breakdown of CH2C(O)CHN(CH2)CH2O already adsorbed on copper (111) into CH2NCHC(CH2)O* and HCHO* | RPBE//rev-vdW-DF2 (remark: not checked against measurements) | surface reaction energy ΔE, each adsorbate in its own cell 0.62 eV
non-crystalline HfO2 with 6.7 surface OH groups per square nanometer, reaction C3H7Cl2Si* + H* → C3H8 + Cl2Si* at a full inhibitor layer of trichloro(propyl)silane (bound by Si(nPr)Cl3 + H* → SiC3H7Cl2* + HCl; 2.5 per nm²), 1.19 nm² cell | rev-vdW-DF2//r2SCAN+rVV10 (remark: r2SCAN+rVV10 missed its lab check on layers' densities and losses; one patch of a glass that a learned potential made) | reaction energy with products adsorbed 0.15 eV | reaction energy with products at infinite separation 0.54 eV | product desorption energy 0.38 eV